r²SCAN predicts that CrRh3As4 (Pm) has a ⟨q_Bader⟩(Cr) of 0.94 e, a ⟨q_Bader⟩(Rh) of -0.13 e and a ⟨q_Bader⟩(As) of -0.14 e.